The etch step (*O)2SiF(OH) + HF(g) → (*O)SiF2(OH) + *OH (HF breaking the Si-O back bond) on α-quartz SiO2(0001) with 9.7 geminal OH groups per nm² (1.44 nm² supercell) was studied in transition-state theory on rev-vdW-DF2//r2SCAN+rVV10 (remark: r2SCAN+rVV10 missed its lab check on barriers), where its log10 of the reaction rate per free site (s⁻¹) from the gas at 1 Torr and 25 °C equals -16.4, its log10 of the reaction rate per free site (s⁻¹) from the gas at 1 Torr and 250 °C equals -8.3, its log10 of the reaction rate per free site (s⁻¹) from the gas at 1 Torr and 600 °C equals -3.9, its log10 k_ads→TS (s⁻¹) at 25 °C, adsorbed state as reactant equals -14.3, its log10 k_ads→TS (s⁻¹) at 250 °C, adsorbed state as reactant equals -2.8 and its log10 k_ads→TS (s⁻¹) at 600 °C, adsorbed state as reactant equals 3.3. The reaction SiH3Cl(g) → SiH3* + Cl* (dissociative adsorption) at two bonded surface atoms (bare Si and bare Si) on otherwise H-passivated Si(110) surface (1.25 nm² supercell) was studied in transition-state theory on r2SCAN+rVV10 (remark: this method missed its lab check on barriers), where its log10 of the reaction rate per free site in s⁻¹ from the gas at 1 Torr and 400 °C equals 3.0, its log10 of the reaction rate per free site in s⁻¹ from the gas at 1 Torr and 600 °C equals 2.8, its log10 of the reaction rate per free site in s⁻¹ from the gas at 1 Torr and 800 °C equals 2.6, its log10 of the reaction rate per free site in s⁻¹ from the gas at 1 Torr and 1000 °C equals 2.6, its log10 k_ads→TS (k in s⁻¹) at 400 °C equals 10.8 and its log10 k_ads→TS (k in s⁻¹) at 600 °C equals 11.0. The reaction PH3(g) → PH2* + H* (dissociative adsorption) at the two atoms of one dimer (bare Ge and bare Ge) on otherwise hydrogen-covered germanium (001)-(2×1) surface (2.56 nm² supercell) was studied in transition-state theory on RPBE//r2SCAN+rVV10 (remark: r2SCAN+rVV10 missed its lab check on barriers), where its log10 of the reaction rate per free site in s⁻¹ from the gas at 1 Torr and 300 °C equals -1.5, its log10 of the reaction rate per free site in s⁻¹ from the gas at 1 Torr and 400 °C equals -1.0, its log10 of the reaction rate per free site in s⁻¹ from the gas at 1 Torr and 500 °C equals -0.5, its log10 k_ads→TS (k in s⁻¹) at 300 °C equals 5.7, its log10 k_ads→TS (k in s⁻¹) at 400 °C equals 6.7 and its log10 k_ads→TS (k in s⁻¹) at 500 °C equals 7.4. Within transition-state theory on r2SCAN+rVV10, the reaction SiH4(g) → SiH3* + H* (dissociative adsorption) at the two atoms of one dimer (bare Si and bare Si) on clean Si(001)-2×1, with one Sn atom just under the site (2.36 nm² cell) (remark: this method missed its lab check on barriers) is found to have a log10 of the reaction rate per free site in s⁻¹ from the gas at 1 Torr and 400 °C of 3.7, a log10 of the reaction rate per free site in s⁻¹ from the gas at 1 Torr and 600 °C of 3.5, a log10 of the reaction rate per free site in s⁻¹ from the gas at 1 Torr and 800 °C of 3.5, a log10 of the reaction rate per free site in s⁻¹ from the gas at 1 Torr and 1000 °C of 3.5, a log10 k_ads→TS (k in s⁻¹) at 400 °C of 10.5 and a log10 k_ads→TS (k in s⁻¹) at 600 °C of 10.8. Within transition-state theory on r2SCAN+rVV10, the etch step (*N)2(*NH)Si(NH2) + HF(g) → (*N)2(*NH)SiF + NH3(g) (HF replacing NH2, with a neighbouring group of the surface as the proton's relay) on amorphous Si3N4 with 4.3 NH2 and 4.3 NH per nm² (at the Si that starts bonded to N at 1.71, N at 1.71, N at 1.81 and N at 1.85 Å, whose 1.71 Å bond breaks, 1.16 nm² cell) (remark: this method missed its lab check on barriers; its edge-sharing tetrahedra may be unusually reactive; one patch of a glass that a learned potential made; one site of one small amorphous model; other bonds change too; the surface is metastable, as it has a lower form) is found to have a log10 of the reaction rate per free site in s⁻¹ from the gas phase at 1 Torr and 25 °C of -5.6, a log10 of the reaction rate per free site in s⁻¹ from the gas phase at 1 Torr and 250 °C of -2.6 and a log10 of the reaction rate per free site in s⁻¹ from the gas phase at 1 Torr and 600 °C of -1.0. The reaction H(g) + CH3* → CH2* + H2(g) (abstraction by a radical) at a surface C atom on otherwise H-covered diamond(001)-2×1 (a neighbouring C bears H, 1.01 nm² cell) was studied in transition-state theory on rev-vdW-DF2//r2SCAN+rVV10 (remark: r2SCAN+rVV10 missed its lab check on barriers), where its log10 of the reaction rate per free site in s⁻¹ from the gas at 1 Torr and 700 °C equals 5.2, its log10 of the reaction rate per free site in s⁻¹ from the gas at 1 Torr and 900 °C equals 5.2 and its log10 of the reaction rate per free site in s⁻¹ from the gas at 1 Torr and 1100 °C equals 5.2. Within transition-state theory on rev-vdW-DF2//r2SCAN+rVV10, the reaction AsH3(g) → AsH2* + H* (dissociative adsorption) at the two atoms of one dimer (bare As and bare As) on clean InAs(001)-β2(2×4) (the dimer is a top one, 2.96 nm² cell) (remark: r2SCAN+rVV10 missed its lab check on barriers; the saddle may be that of another motion) is found to have a log10 of the reaction rate per free site in s⁻¹ from the gas at 1 Torr and 400 °C of -2.1, a log10 of the reaction rate per free site in s⁻¹ from the gas at 1 Torr and 550 °C of -1.1, a log10 of the reaction rate per free site in s⁻¹ from the gas at 1 Torr and 700 °C of -0.3, a log k (base 10, s⁻¹) relative to an intermediate as the starting state, T = 400 °C of 3.5, a log k (base 10, s⁻¹) relative to an intermediate as the starting state, T = 550 °C of 5.2 and a log k (base 10, s⁻¹) relative to an intermediate as the starting state, T = 700 °C of 6.4. Within transition-state theory on HSE06-D3(BJ)//r2SCAN+rVV10 with a CCSD(T) cluster correction, the reaction Ge2H6(g) → GeH3* + GeH3* (dissociative adsorption) at two bonded surface atoms (bare Ge and bare Ge) on otherwise H-passivated Si(110) surface (1.25 nm² supercell) (remark: r2SCAN+rVV10 missed its lab check on barriers) is found to have a log10 of the reaction rate per free site in s⁻¹ from the gas at 1 Torr and 400 °C of -1.4, a log10 of the reaction rate per free site in s⁻¹ from the gas at 1 Torr and 600 °C of -0.7, a log10 of the reaction rate per free site in s⁻¹ from the gas at 1 Torr and 800 °C of -0.2, a log10 of the reaction rate per free site in s⁻¹ from the gas at 1 Torr and 1000 °C of 0.2, a log10 k_ads→TS (k in s⁻¹) at 400 °C of 6.3 and a log10 k_ads→TS (k in s⁻¹) at 600 °C of 7.7.